{"compound": "Fe6InGe", "space_group": "P4/mmm, tetragonal", "method": "PET-OMat-S (machine-learned potential)", "formation energy from the elements [eV per atom]": 0.04}
{"compound": "Cd6SSe2Te3", "space_group": "Pm, monoclinic", "method": "Stillinger-Weber (force field)", "lowest ω_opt(Γ) (< 0 if imaginary) [cm⁻¹]": 51.62}
{"compound": "SnHfSSe3", "space_group": "Pm, monoclinic", "method": "r2SCAN+rVV10", "avg. NN distance at the Hf site (6 neighbors) [Å]": 2.647}
{"compound": "FeCo5Ga2", "space_group": "I4/mmm, tetragonal", "system": "+2% uniaxial strain along [100]", "method": "LDA (VWN)", "net spin moment [μB/atom]": 1.10}